Calculated properties

tetragonal InBP2 (P-4m2) | PET-MAD-S 1.6 (machine-learned potential) | volume per atom 17.8 Å³/atom
ScPb2BiS6 (Fm-3m) | PBEsol | volume per atom 24.9 Å³/atom
hexagonal MoWS2Te2 (P-6m2), under 6 GPa pressure | r2SCAN+rVV10 | volume per atom 19.6 Å³/atom
orthorhombic tantalum titanium silicide (TaTiSi4) (Amm2) | LDA | volume per atom 14.0 Å³/atom